Calculated properties

Task: estimate the DFT (LDA) result for S substituting for P (site 2 of 2) in Ga5P2As3 (space group R3m) (1 in 8) (remark: doubtful: it includes the strain energy of another functional's geometry).
Answer: substitution energy E$_{sub}$ 0.2 eV

Task: estimate the DFT-PBE result for a phosphorus dopant on a tellurium site (PTe) in Li$_3$SbTe$_4$ (space group P-43m) (1 in 16).
Answer: substitution energy E$_{sub}$ 1.9 eV